- AsGa (F-43m, no. 216), Si_Ga substitutional defect at a 30° Shockley partial with As core, Burgers vector 1/6⟨112⟩, line along ⟨110⟩, glide plane (111), core structure: glide set, with its core atoms paired along the line, one defect per 16.0 Å of line: r²SCAN distance from Si to its nearest atom (in the bulk, charge +1) 2.4 Å, Löwdin charge of Si (in the bulk, charge +1) 0.38 e